{"compound": "rhombohedral FePdSi₄", "space_group": "R3̄m, no. 166", "system": "-0.75% biaxial strain parallel to (0001)", "method": "PBEsol", "density of states within about 0.2 eV of the Fermi level [states/eV per atom]": 0.362, "energy relative to the unstrained cell [meV/atom]": 0.794, "mean in-plane stress, positive in tension [GPa]": -1.477}